| Crystal | Method | Energy relative to the starting structure [eV] |
|---|---|---|
| Si: the Si(001) surface with 1 N and 3 O added, structure b836eb | PBEsol | -4.61 |